We ran PET-OMat-S (machine-learned potential) on CuNb₂Rh (space group No. 12) and found that its aggregate shear-wave velocity V_S is 2.267 km s⁻¹ and its Θ_D (elastic) is 305.6 K.
When Hg₃I₃N (space group No. 6) is calculated with PET-OMAD-S (machine-learned potential), the formation energy per atom is 0.0 eV atom⁻¹.